| crystal | symmetry | system | theory | workfunction [eV] |
|---|---|---|---|---|
| Ca3Bi2O (110) | Pbam | - | r2SCAN+rVV10 | 3.81 |
| Zr3AsTe3 (001) | P2_1/m | - | DFT-PBEsol | 4.38 |
| AuCd-type NbPt (001) | - | - | DFT (r2SCAN) | 4.99 |
| NiIr3 (112) | I4/mmm | nonmagnetic calculation | DFT (r2SCAN) | 5.42 |